Calculated properties

1. alpha-gallium mononitride, Cr_Ga defect, charge +1, spin 1, about C3v symmetry, nucleus: Ga with 4 N at 1.93 to 2.00 Å, 3.18 Å from the atom with the most spin, mean of 3 alike: DD-PBE0 on HSE06 geometries (remark: the isotropic part lacks core polarization) A_iso(⁶⁹Ga) 27.9 MHz, axial hyperfine coupling constant b of ⁶⁹Ga (with A∥ = a + 2b) 1.88 MHz
2. monoclinic gallium sesquioxide, H_i-N_O pair, charge +1, spin 1/2, on the O site with 3 Ga at a mean 1.87 Å, about C1 symmetry, nucleus: Ga with 3 O at 1.80 to 1.94 Å and 1 N at 1.87 Å, 1.87 Å from the atom with the most spin: DD-PBE0 on HSE06 geometries (remark: this charge is never the stable one; the isotropic part lacks core polarization) A_iso(⁶⁹Ga) -140 MHz, axial hyperfine coupling constant b of ⁶⁹Ga (with A∥ = a + 2b) 3.05 MHz
3. InGaZnO4 (P2/m), vacancy of In, Ga and Zn ordered in rows, charge -2, spin 1/2, on the In site with 6 O at a mean 2.19 Å, about Cs symmetry, nucleus: Ga with 5 O at 1.86 to 2.21 Å, 4.62 Å from the atom with the most spin, mean of 2 alike: PBEsol on HSE06 geometries (remark: the isotropic part lacks core polarization) A_iso(⁶⁹Ga) -8.89 MHz, axial hyperfine coupling constant b of ⁶⁹Ga (with A∥ = a + 2b) 0.32 MHz
4. zincblende gallium monoarsenide (F-43m, cubic), V_As defect, charge 0, spin 1/2, about Cs symmetry, nucleus: Ga with 3 As at 2.50 to 2.63 Å and 1 Ga at 2.90 Å, 3.59 Å from the atom with the most spin, mean of 2 alike: DD-PBE0 on HSE06 geometries (remark: this charge is never the stable one; the isotropic part lacks core polarization) A_iso(⁶⁹Ga) 243 MHz, axial hyperfine coupling constant b of ⁶⁹Ga (with A∥ = a + 2b) 7.51 MHz